DFT results

| Compound | Space group | Functional | B_0 [GPa] |
|---|---|---|---|
| Zr₂PbBaO₆ | Pmm2 | BLYP | 112 |